Computed values

Ga4NPAs2 (P-4m2, No. 115)
functional: MACE-MPA-0 (machine-learned potential)
formation energy: -0.24 eV/atom

FeMoV2 (Fm-3m, No. 225)
functional: RPA@r²SCAN
formation energy: -0.12 eV/atom

SrIrAlO6 (P-31c)
functional: GAM
formation energy: -1.40 eV/atom

MoSnPtSe6 (P3m1, No. 156)
functional: r²SCAN+rVV10
formation energy: -0.39 eV/atom

Sn7Ge4Si (P3m1, No. 156)
functional: PBEsol
formation energy: 0.08 eV/atom

WMn2In (P4/mmm)
functional: MACE-MPA-0 (machine-learned potential)
formation energy: 0.14 eV/atom

Ru2NpSi2 (I4/mmm, No. 139)
functional: rMS-RPBEl
formation energy: -0.47 eV/atom

YCuP2S6 (P-31c)
functional: rev-vdW-DF2
formation energy: -0.79 eV/atom

Mn2Fe3Sn3 (Pmmm)
functional: r2SCAN
formation energy: 0.14 eV/atom

ordered Mg0.25Cd0.25Zn0.5O (I-42m, No. 121)
functional: MACE-MPA-0 (machine-learned potential)
formation energy: -1.75 eV/atom

InMg (C2/m, No. 12)
functional: PBEsol
formation energy: -0.10 eV/atom

ordered Sn0.2Ge0.2Si0.6 (Imm2, No. 44)
functional: PET-OMat-S (machine-learned potential)
formation energy: 0.10 eV/atom